Computed values

According to PBEsol (partly with r2SCAN force constants) + T-matrix and Boltzmann transport, Ir on Si's site in diamond cubic Si (Fd-3m) (charge +1, no free-carrier scattering, 1e20 defects/cm³) (remark: the same calculation in r2SCAN missed its lab check on dopants that give free carriers; from a small supercell, whose images affect the defect strongly) has an average inverse relaxation time for phonon-defect scattering at 1 THz (mass term only) of 1.6 ns⁻¹, an average inverse relaxation time for phonon-defect scattering at 1.5 THz (mass term only) of 18 ns⁻¹, an average inverse relaxation time for phonon-defect scattering at 2 THz (mass term only) of 330 ns⁻¹, an average inverse relaxation time for phonon-defect scattering at 3 THz (mass term only) of 77 ns⁻¹, an average inverse relaxation time for phonon-defect scattering at 4 THz (mass term only) of 50 ns⁻¹ and an average inverse relaxation time for phonon-defect scattering at 6 THz (mass term only) of 59 ns⁻¹.

According to DFT (PBEsol), rutile-phase TiO$_{2}$ ((110) film strained 25% of the way to the lattice of RuO2, space group Cmm2) (remark: not checked against measurements; its symmetry isn't settled; a negative frequency is imaginary) has a lowest optical phonon frequency at q = 0 (24-atom cell, no non-analytic correction) of -8 cm-1 and a frequency of the highest zone-center optical mode (24 atoms per cell, no LO/TO splitting) of 799 cm-1.